First-principles data

HISS gives O interstitial near the amorphous SiO$_2$/amorphous InGaZnO$_4$ interface (1.2 Å into the amorphous InGaZnO4 from interface 1, bonded to 1 In + 1 O at charge +2, bonded to 2 Ga + 1 In at charge -2) (remark: one site in one model; the defect moves or rebonds away from this site; not converged with the cell's size; the same calculation in HSE06 missed its lab check) a U_eff = E(q+1) + E(q−1) − 2E(q) at q = -1 of -0.97 eV.

TASK on r2SCAN geometries gives ZnTe (F-43m) with Cl on 1.56% of the Te sites (2.8×10²⁰ cm⁻³) (periodic array of neutral dopants, at the undoped r2SCAN+rVV10 lattice, no spin-orbit coupling) (remark: not checked against measurements) a number of free electrons donated by each dopant atom of 1.

r2SCAN+rVV10 gives a surface Zn atom (bonded to 4 O; 1.2 Å below the adsorbate-free surface's top heavy atom) beside intact adsorbed H2S on hydroxyl-terminated wurtzite ZnO(0001) with bridging OH at a surface density of 5.6 nm⁻² (0.92 nm⁻² coverage) (remark: the slab has an unscreened polarization field; at best metastable, as a reacted form is lower; a bond of the surface opens) a d$_{min}$(Zn–O) of 1.92 angstrom and a max. Zn-O bond distance of 2.03 angstrom.

PBEsol at r2SCAN's lattice gives N on O's site next to a vacancy of In in bixbyite In2O3 (Ia-3) (charge 0, C1 symmetry, local vibrational mode: the highest of 2, mainly a stretch of O-N) (remark: its lab check passed, but had no case like this) a harmonic frequency ω of 1467 1/cm.

G0W0@ωB97X-D3(BJ)//ωB97X-D3(BJ) gives gaseous InCl2(OMe) (name: dichloro(methoxo)indium) (remark: not checked against measurements) a binding energy of occupied level 8 counted down from the HOMO, degenerate levels counted once of 15.2 eV, a binding energy of occupied level 9 counted down from the HOMO, degenerate levels counted once of 15.6 eV, a binding energy of occupied level 10 counted down from the HOMO, degenerate levels counted once of 16.3 eV, a binding energy of occupied level 11 counted down from the HOMO, degenerate levels counted once of 22.1 eV, a binding energy of occupied level 12 counted down from the HOMO, degenerate levels counted once of 24.5 eV and a binding energy of occupied level 13 counted down from the HOMO, degenerate levels counted once of 26.1 eV.

r2SCAN-D4//ωB97X-D3(BJ) gives the gas-phase dissociative electron attachment e⁻ + SbH2(NEt2) → SbH(NEt2)⁻ + H (remark: not checked against measurements) a thermochemical onset at 0 K of 1.49 eV.

r2SCAN with semicore states gives an O atom (bonded to 1 Ga and 2 Zn at 1.86 to 1.94 Å) in amorphous phase of In-Ga-Zn-O with 2:1:2 cation stoichiometry (quenched sample no. 5, free of defects) (remark: such values missed their lab check; a learned potential made the glass) a nuclear quadrupole coupling constant C_Q of ¹⁷O of 4.06 MHz.

r2SCAN+rVV10//rev-vdW-DF2 predicts that the reaction Mo(NH3)Cp2* → Mo(NH3)(Cp)* + (Cp)* on Mo/N-terminated β-Mo2N(001) (remark: the same calculation in rev-vdW-DF2 missed its lab check; an adsorbate's ring lies on the surface, and has nearly left its metal; the barrier may be far too high, as the path may not begin at the reactant's lowest pose; no saddle was found on the path) has a barrier along the proposed path, relative to the adsorbed reactant of 0.57 eV.

DD-PBE0 on HSE06 geometries gives Ge on Y's site next to Ge on Y's site in cubic Y2O3 (Ia-3) (charge +1, spin 1/2, on the Y site with 6 O at a mean 2.28 Å and the Y site with 6 O at a mean 2.28 Å, about C1 symmetry, nucleus: O with 1 Ge at 1.89 Å and 3 Y at 2.37 to 2.47 Å, 1.89 Å from the atom with the most spin) (remark: this charge is never the stable one) an isotropic part of the ¹⁷O hyperfine tensor of -64.3 MHz, a ¹⁷O dipolar hyperfine coupling T (A∥ = a$_{iso}$ + 2T) of -16.8 MHz, a C$_Q$(¹⁷O) of -5.04 MHz and a spin density integrated over the atom's Voronoi cell of 0.106 electrons.

r2SCAN+rVV10 predicts that the band of the antisymmetric C-H stretch of CH3 bonded to N (the higher in wavenumber of 2 such; 10 modes per cell) at the reacting site after the step Hf(NMe2)4 → Hf(NMe2)3* + NMe2* on bare aluminum (111) substrate (slab model with a cell area of 1.1 nm²) (remark: such values missed their lab check in r2SCAN+rVV10; the product may have lower forms) has an intensity-weighted band centre (harmonic) of 3031 1/cm, a Morse-estimated fundamental ν$_{01}$ of 2896 1/cm and a harmonic frequency with H replaced by D of 2244 1/cm.

PBEsol ΔSCF on r2SCAN+rVV10 geometries predicts that a Si atom (in SiH3; bonded to 3 H, and to O of the surface) of the adsorbed product of the step O-H* + SiH3(NiPr2) → O-SiH3* + HNiPr2 on Si$_{0.5}$Ge$_{0.5}$(100) with OH and H coadsorbed at the Si and Ge sites, respectively, of every dimer, on alternate sides of the row (0.82 nm⁻² coverage) (remark: its lab check passed, but had no case like this; one random arrangement of the alloy; the product may have lower forms) has a Si 2p3/2 binding energy (referenced to the vacuum level of the adsorbate-free surface, calibrated to one measured line) of 105.85 eV and a binding energy offset of the silicon 2p3/2 photoemission peak from the substrate's own peak of 2.08 eV.

r2SCAN with semicore states gives a Zn atom (bonded to 4 O at 1.93 to 2.01 Å) in amorphous In-Zn oxide (In:Zn = 1:5) (defect-free, quenched sample 3) (remark: such values missed their lab check; a learned potential made the glass) a nuclear quadrupole coupling constant C_Q of ⁶⁷Zn of 21.8 MHz.

DFT (LDA) gives a bilayer of GaSe-type Ga2SSe (Se-Ga-Ga-S from the bottom) on GaS in AbbA BaaB stacking (bottom-up stacking notation, uppercase anions, strained into a commensurate 1×1 cell) (remark: not checked against measurements) a valence band edge referenced to the upper vacuum level of -6.112 eV and a conduction-band minimum (CBM) measured from the upper-surface vacuum level of -4.308 eV.

LAK with a full core hole on r2SCAN geometries predicts that an O atom (neighbours Ga at 2.02 Å (which has 5 O), In at 2.09 Å (5 O), In at 2.12 Å (4 O), In at 2.35 Å (6 O)) in amorphous phase of In-Ga-Zn-O with 3:2:1 cation stoichiometry (pristine, quenched model 5, 1 eV broadening, energies calibrated against the measured ZnO peak) (remark: not checked against measurements; a learned potential made the glass) has a maximum cross-section σ$_{max}$ of the 1st of 4 O K-edge absorption peaks of 0.76 Mb, an O K-edge absorption cross section at the 2nd of 4 peaks of 0.96 Mb, an oxygen K-edge X-ray absorption cross section at peak 3 of 4 of 0.79 Mb and an O K-edge absorption cross section at the 4th of 4 peaks of 0.70 Mb.

LAK on r2SCAN geometries predicts that a Zn atom (neighbours O at 1.89, 1.98, 2.01 and 2.48 Å; nearest metal Ga at 2.90 Å; 3.95 Å from the defect) at interstitial H (charge +1; as a hydroxyl; nearest metals Ga at 2.4 Å, Zn at 2.6 Å, Zn at 2.6 Å, Ga at 2.8 Å and Zn at 3.1 Å) in amorphous phase of In-Ga-Zn-O with 1:3:6 cation stoichiometry (remark: such values missed their lab check; a learned potential made the glass) has a nuclear quadrupole coupling constant C_Q of ⁶⁷Zn of 40.5 MHz and an EFG tensor asymmetry of 0.60.

r2SCAN+rVV10 gives a Ge atom (in C8H24GeO2SbSi2; bonded to 2 O and Sb, and to O of the surface) of the adsorbed product of the step O-Ge(OMe)3* + Sb(SiMe3)3 → O-Ge(OMe)2(Sb(SiMe3)2)* + SiMe3(OMe) (earlier: Ge(OMe)4 binds at O-H and loses OMe as MeOH) on α-cristobalite SiO2(101) with 4.9 single silanols per nm² (coverage 0.61 per nm²) (remark: the product may have lower forms) a d$_{min}$(Ge–O) of 1.79 angstrom, a max. Ge-O bond distance of 1.80 angstrom, a bond distance R(Ge–Sb) of 2.59 angstrom, a length of the Ge-O bond to the substrate of 1.77 angstrom and a height above the topmost non-hydrogen atom of the adsorbate-free surface of 1.6 angstrom.